Simulation summary

At the DFT-r2SCAN level, the (101) surface of Co4CuAl5 (space group P4/mmm) (11.1 Å film) shows a DOS within ~0.2 eV of E_F of 0.316 states/eV per atom, a near-E_F spin polarization of 10.16 % and a maximum local spin moment of 1.753 μ_B. At the OFR2 level, Ga at the Ge position (3-fold site) in rhombohedral ZrGe2N4 (space group #160) (1 out of 8) shows a net magnetic moment of the simulation cell (spin only) of 0.963 μ_B and a maximum local spin moment of 0.064 μ_B. At the DFT-r2SCAN level, tetragonal LaY4Ag (space group #123) shows a lattice constant a of 3.611 Å, a lattice parameter c of 14.27 Å, a mass density of 5.378 g cm⁻³, an average nearest-neighbor distance ⟨d_NN⟩ of 3.377 Å and a minimum distance between any two atoms of 3.144 Å. According to DFT-HSE06, TlPb5Sn2S4Se4 (space group P1) (close pair) (remark: doubtful: it includes the strain energy of another functional's geometry) has a pair interaction energy E_int (negative values indicate attraction) of -0.353 eV.